r2SCAN+rVV10//rev-vdW-DF2 gives AlH2(dmap) adsorbed on Al-terminated Ni2Al3(10-11) (dmap: 1-dimethylamino-2-propoxide) (remark: the same calculation in rev-vdW-DF2 missed its lab check on binding energies) a harmonic Gibbs free energy of adsorption at 10 Pa and 200 °C of -1.40 eV, a harmonic Gibbs free energy of adsorption at 10 Pa and 300 °C of -1.10 eV and a harmonic Gibbs free energy of adsorption at 10 Pa and 400 °C of -0.80 eV.
rev-vdW-DF2 gives Al(Me-amd)Cl2 adsorbed on Al/Ni-terminated NiAl(110) (Me-amd: N,N'-dimethylacetamidinate) (remark: this method missed its lab check on binding energies) a harmonic Gibbs free energy of adsorption at 10 Pa and 200 °C of -0.02 eV and a harmonic Gibbs free energy of adsorption at 10 Pa and 300 °C of 0.29 eV.